Calculated properties

Crystal & Space group & System & Functional & Remark & Result \\
\hline
Ga6AlSn & P4/mmm & - & DFT-PBEsol & doubtful & electronic density of states near the Fermi level (within about 0.4 eV) 0.477 states/eV per atom \\
Al2 C1 Y6 & - & (111) film, roughly 11 angstroms thick, using the ordered phase's crystallographic axes & hybrid DFT (HSE06) & - & theoretical bandgap energy 0.00 eV \\